First-principles data

The reaction N-H* + MoCp2H2 → N-MoH(C5H5)2* + H2 (MoCp2H2 = bis(cyclopentadienyl)dihydridomolybdenum) on amorphous Si3N4 with 4.3 NH2 and 4.3 NH per nm² (1.16 nm² cell) was studied in r²SCAN+rVV10 (remark: its edge-sharing tetrahedra may be unusually reactive; one patch of a glass that a learned potential made; the slab has a lower form), where its d_Mo-N (new bond, product state) equals 2.15 Å.